PBEsol run on rock-salt CaS (space group Fm-3m), -0.8% biaxial strain in the (111) plane finished: calculated band gap Eg = 2.14 eV [observed: unstrained CaS (Fm-3m): band gap = 4.4 eV]